First-principles data

C16H20Cl2CuN8O6 [P-1] was studied in r2SCAN+rVV10, where its average net Bader charge per Cu atom equals 1.12 e, its average net Bader charge per C atom equals 0.85 e, its average net Bader charge per O atom equals -1.21 e, its average net Bader charge per N atom equals -1.28 e, its average net Bader charge per H atom equals 0.20 e and its average net Bader charge per Cl atom equals -0.65 e.
AmKRb2Cl6 [R-3m, #166] was studied in r2SCAN+rVV10, where its average net Bader charge per Rb atom equals 0.90 e, its average net Bader charge per K atom equals 0.85 e, its average net Bader charge per Am atom equals 2.00 e and its average net Bader charge per Cl atom equals -0.78 e.
Within r2SCAN meta-GGA, In7AgSr2 [P-4m2, #115] is found to have an average net Bader charge per Sr atom of 1.41 e, an average net Bader charge per Ag atom of -0.52 e and an average net Bader charge per In atom of -0.33 e.
Al8Rh4Y [I4/mmm, #139] was studied in r2SCAN meta-GGA, where its average net Bader charge per Y atom equals 1.65 e, its average net Bader charge per Rh atom equals -2.98 e and its average net Bader charge per Al atom equals 1.28 e.
Within r2SCAN meta-GGA, RhAlCa2O6 [C2/m, #12] is found to have an average net Bader charge per Ca atom of 1.61 e, an average net Bader charge per Al atom of 2.60 e, an average net Bader charge per Rh atom of 1.82 e and an average net Bader charge per O atom of -1.27 e.
Within r2SCAN+U+rVV10, WCs2I2Cl4 [I4/mmm, #139] is found to have an average net Bader charge per Cs atom of 0.86 e, an average net Bader charge per W atom of 1.92 e, an average net Bader charge per I atom of -0.51 e and an average net Bader charge per Cl atom of -0.66 e.
Ag5NaF8 [C2, #5] was studied in r2SCAN meta-GGA, where its average net Bader charge per Na atom equals 0.91 e, its average net Bader charge per Ag atom equals 0.97 e and its average net Bader charge per F atom equals -0.72 e.
GaPd2Mg2Sc5 [P4/mbm, #127] was studied in r2SCAN meta-GGA, where its average net Bader charge per Sc atom equals 1.35 e, its average net Bader charge per Mg atom equals 0.59 e, its average net Bader charge per Pd atom equals -2.81 e and its average net Bader charge per Ga atom equals -2.33 e.